Relaxed structures from a DFT study of the aqueous oxidation of the Si-C bond of Si(OSiH3)(OH)2-CH3 (a cluster model of a low-k organosilicate) by H2SO5; 3 further explicit waters, its parts already together, multistep oxidation

They can include metastable forms and fragments. Learned potentials proposed many of the starting structures.

The reactants' complex (1 C, 16 H, 11 O, 1 S and 2 Si atoms, singlet), relaxed in B3LYP-D4 in a continuum of water:
31
pbc="F F F"
O 0.926 -0.979 -1.071
Si -0.728 -1.238 -1.11
O -1.241 -0.622 0.336
O -1.353 -0.386 -2.342
Si -1.503 1.024 -3.19
C -1.146 -3.019 -1.217
O 1.794 1.173 0.34
O 1.395 2.335 -0.407
S 0.023 3.002 0.257
O 0.329 3.219 1.663
O -1.044 2.031 0.044
O -0.075 4.194 -0.551
O 0.143 -1.098 2.525
O 0.61 1.186 3.526
O 2.193 -2.018 1.281
H 1.444 -1.131 -1.878
H -1.242 0.367 0.374
H -0.256 1.815 -3.094
H -1.756 0.664 -4.605
H -2.647 1.802 -2.665
H -2.237 -3.162 -1.235
H -0.735 -3.56 -0.35
H -0.721 -3.459 -2.133
H 1.492 0.426 -0.244
H -0.461 -0.954 1.731
H 0.33 -0.162 2.935
H 1.018 -1.458 2.122
H 0 1.395 4.251
H 0.489 1.904 2.862
H 3.026 -1.557 1.467
H 1.934 -1.734 0.379

The products' complex (1 C, 16 H, 11 O, 1 S and 2 Si atoms, singlet), relaxed in B3LYP-D4 in a continuum of water:
31
pbc="F F F"
O 0.643 -2.014 -0.265
Si 1.34 -0.708 0.386
O 0.832 -0.37 1.917
O 2.937 -0.907 0.415
Si 4.375 -1.235 -0.329
C 1.245 1.956 -0.277
O 0.867 0.586 -0.508
O -1.832 -1.43 -1.219
S -2.041 -0.352 -2.207
O -0.588 0.123 -2.641
O -2.713 0.8 -1.607
O -2.645 -0.809 -3.439
O -2.15 2.268 0.628
O -1.666 0.425 2.298
O -2.924 -1.531 1.284
H -0.279 -1.923 -0.607
H 1.189 -0.868 2.67
H 4.301 -2.558 -0.99
H 4.655 -0.183 -1.334
H 5.426 -1.24 0.712
H 2.331 2.076 -0.405
H 0.953 2.265 0.738
H 0.717 2.573 -1.015
H -0.704 0.159 2.212
H -0.02 0.343 -1.839
H -2.297 1.778 -0.216
H -1.393 2.853 0.464
H -2.218 -0.371 1.926
H -1.826 1.215 1.642
H -2.628 -1.512 0.343
H -3.886 -1.41 1.26

An intermediate (1 C, 16 H, 11 O, 1 S and 2 Si atoms, singlet), relaxed in B3LYP-D4 in a continuum of water:
31
pbc="F F F"
O -0.123 3.01 -0.211
Si -0.035 1.013 -0.302
O -1.683 1.064 -0.51
O 0.446 1.072 1.261
Si 1.682 1.266 2.316
C 1.152 1.211 -1.721
O 0.094 -0.808 -0.455
O -0.7 -1.494 0.546
S 0.226 -2.62 1.347
O -0.788 -3.123 2.252
O 0.654 -3.572 0.323
O 1.329 -1.913 1.959
O -1.361 3.933 1.925
O -0.705 -1.931 -2.592
O -0.929 -4.263 -1.768
H -0.501 3.456 -0.987
H -2.122 0.205 -0.599
H 1.304 0.677 3.62
H 2.927 0.642 1.809
H 1.934 2.718 2.507
H 2.089 1.654 -1.346
H 0.739 1.898 -2.476
H 1.395 0.259 -2.213
H -0.373 -1.433 -1.745
H -0.366 -4.167 -0.959
H -0.74 3.998 2.669
H -0.607 3.37 0.595
H -1.573 -1.562 -2.835
H -0.836 -2.952 -2.311
H -0.484 -4.92 -2.327
H -2.044 3.313 2.229
